r2SCAN+U gives Bi2FeCrO6 in R3 a conduction-band effective mass of 8.70 m_0. r2SCAN + SOC gives CSe5V4 in #12 a magnetocrystalline anisotropy energy per unit volume of 0.11 MJ/m³ and a magnetic anisotropy energy (MAE) of 0.060 meV per magnetic atom. r2SCAN+rVV10 predicts that Ag2PtCl6 (silver chloroplatinate) in #148 has an ab-plane hole mass of 2.9 m_0 and a hole effective mass along [001] of 34 m_0. DFT-HSE06 predicts that CaO4Y in #8 has a largest absolute integrated magnetization in any O atomic sphere of 0.33 Bohr magnetons. r2SCAN+rVV10 predicts that NH4CuPO4·H2O in #31 has a magnetic moment at the Cu site of 0.73 Bohr magnetons. DFT-r2SCAN predicts that AgAs3Mg4O12 in #122 has a first-order pressure coefficient of the electronic gap of 15.4 meV/GPa, a calculated band-gap deformation potential dE_g/d ln V of -1.92 eV, a calculated aV (lowest direct gap) of -2.95 eV and a B of 125 GPa. r2SCAN+rVV10 gives C14H10FN3O in #2 an atomic volume of 9.5 A^3/atom. DFT-r2SCAN gives CuTa5 in #12 a number of electrons in occupied 5d states per Ta atom of 4.1, a centre of gravity of the occupied Ta 5d states with respect to the Fermi energy of -2.02 eV, a number of electrons in occupied 3d states per Cu atom of 9.6 and a centre of gravity of the occupied Cu 3d states with respect to the Fermi energy of -3.45 eV.